Crystal & System & Method & Remark & E_b (positive if bound) relative to an isolated NH radical at fixed charge 0 [eV] & E_b(NH) (free-radical reference, E_F at mid-gap of a-InGaZnO4, positive if bound) [eV] & Binding energy relative to an isolated NH radical (positive if bound) with the Fermi level at the conduction band minimum of amorphous InGaZnO4 [eV] \\
\hline
an O vacancy with added NH near the interface of amorphous SiO2 on amorphous InGaZnO4 & 1.6 Å into the amorphous SiO2 from interface 1 & HISS & one site in one model; not checked against measurements & 7.06 & 3.04 & 6.59 \\